With PBEsol (partly with r2SCAN force constants) + T-matrix and Boltzmann transport, we obtain for an interstitial tantalum atom (Ta_i) in 3C-silicon carbide (F-43m) (defect charge +3, concentration 1e20 cm⁻³, carrier-phonon scattering not included) (remark: the same calculation in r2SCAN missed its lab check on dopants that give free carriers; the defect's scattering is probably a little low; may not be converged in the phonon mesh; from a small supercell, whose images affect the defect strongly; rough, as a distortion around the defect is nearly unstable) a κ_lat at 300 K with defect-induced IFC changes alone (defect mass set to zero) of 166 W/(m K).
With PBEsol (partly with r2SCAN force constants) + T-matrix and Boltzmann transport, we obtain for Cr on C's site in C (Fd-3m) (neutral, 2 unpaired electrons) (remark: the same calculation in r2SCAN missed its lab check; leaves out scattering by the defect's spin or reorientation; from a small supercell, whose images affect the defect strongly) a κ_lat(300 K) at a defect concentration of 1×10¹⁷ cm⁻³ of 2290 W/(m K), a lattice thermal conductivity at 300 K for a defect concentration of 1 × 10¹⁸ cm⁻³ of 2150 W/(m K), a lattice thermal conductivity at 300 K for a defect concentration of 1 × 10¹⁹ cm⁻³ of 1510 W/(m K) and a lattice thermal conductivity κ_L (300 K, 1e20 defects/cm³) of 570 W/(m K).
With HSE06 (partly with r2SCAN force constants) + T-matrix and Boltzmann transport, we obtain for Co on B's site in zinc-blende BP (F-43m) (charge +1, 1 unpaired electron, no free-carrier scattering, 1e20 defects/cm³) (remark: the same calculation in r2SCAN missed its lab check on dopants that give free carriers; leaves out scattering by the defect's spin or reorientation; rough, as its spin state depends on the k-points) a k_L (T = 300 K, boundary scattering length 20 nm) of 24.3 W/(m K), a k_L (T = 300 K, boundary scattering length 100 nm) of 46.9 W/(m K) and a k_L (T = 300 K, boundary scattering length 1000 nm) of 65.6 W/(m K).
With r2SCAN + T-matrix and Boltzmann transport, we obtain for interstitial O in wurtzite AlN (P63mc) (charge -2, no free-carrier scattering, 1e20 defects/cm³, averaged over directions) (remark: this method missed its lab check on dopants that give free carriers; the defect's scattering is probably a little low) a κ_lat at 300 K with defect-induced IFC changes alone (defect mass set to zero) of 124 W/(m K).
Calculations on a substitutional boron impurity at the silicon site (B_Si) in β-silicon nitride (P6_3/m) (defect charge -1, concentration 1e20 cm⁻³, carrier-phonon scattering not included) with PBEsol (partly with r2SCAN force constants) + T-matrix and Boltzmann transport (remark: the same calculation in r2SCAN missed its lab check on dopants that give free carriers; the defect's scattering is probably a little low; this method makes the pure crystal's conductivity far too high) yield a κ_L (⊥ c, 300 K) of 98.0 W/(m K) and a κ_L ∥ c at 300 K of 214 W/(m K).
Calculations on Ga on Al's site in alpha-Al2O3 (R-3c) (neutral, 1e20 defects/cm³, averaged over directions) with PBEsol (partly with r2SCAN force constants) + T-matrix and Boltzmann transport (remark: the same calculation in r2SCAN missed its lab check) yield a k_L (T = 300 K, boundary scattering length 20 nm) of 11.5 W/(m K), a k_L (T = 300 K, boundary scattering length 100 nm) of 18.2 W/(m K) and a k_L (T = 300 K, boundary scattering length 1000 nm) of 26.4 W/(m K).
With r2SCAN + T-matrix and Boltzmann transport, we obtain for an interstitial tungsten atom (W_i) in diamond cubic silicon (Fd-3m) (electrically neutral) (remark: this method missed its lab check; rough, as it's largely extrapolated to long waves) a κ_ph (T = 300 K, n_def = 1 × 10²¹ cm⁻³) of 13.8 W/(m K).
With r2SCAN + T-matrix and Boltzmann transport, we obtain for a substitutional oxygen impurity at the nitrogen site (O_N) in wurtzite indium(III) nitride (defects of charge +1 at 1×10²⁰ cm⁻³, no scattering by free electrons or holes, mean over crystal directions) (remark: this method missed its lab check on dopants that give free carriers) a LTC at 300 K with the defect modelled solely by its mass difference ΔM of 117 W/(m K).